Al3PAs2 (Imm2), (010) surface, 12.0 Å film by PW91 (remark: doubtful: it includes the strain energy of another functional's geometry) → surface energy γ 0.74 J/m^2
rhombohedral LaAlO3 (R-3c), (11-20) surface, 10.7 Å film by GGA-PBEsol → surface energy γ 1.42 J/m^2
cubic intermetallic CoTi (Pm-3m), (110) face, 6.2 Å thin film by PET-OMat-S (machine-learned potential) → surface energy γ 1.76 J/m^2
trigonal LiGaS2 (lithium gallium sulfide) (P3m1), (11-20) face, 7.6 Å thin film by LDA (remark: doubtful: it includes the strain energy of another functional's geometry) → surface energy γ 0.44 J/m^2
CrB-type YGe, (010) face, 21.5 Å thin film by GGA-PBEsol → surface energy γ 1.07 J/m^2
alpha-Ta2C, (10-10) face, 13.4 Å thin film by GGA-PBEsol → surface energy γ 3.95 J/m^2
MnP-type NiSi (Pnma), (001) face, 11.0 Å thin film by MACE-MPA-0 (machine-learned potential) → surface energy γ 1.89 J/m^2
rhombohedral PtTe (platinum telluride) (R-3m), (10-11) face, 6.8 Å thin film by PW91 (remark: doubtful: it includes the strain energy of another functional's geometry) → surface energy γ 0.61 J/m^2